Within ωB97X-D3(BJ), the gas-phase conversion of Ga(NH₂)F₂ to Ga(NH₂)₂F via protonolysis by NH₃ with release of HF is found to have a r(Ga–F) of the reacting bond in the first reactant of 1.74 Å, a Mayer bond order of the reacting Ga-F bond in the first reactant of 1.01, a Hirshfeld partial charge on the Ga atom of the first reactant of 0.72 e, a length of the reacting H–N bond in the second reactant of 1.01 Å and a Mayer bond index for the H-N bond that reacts in the second reactant of 1.00.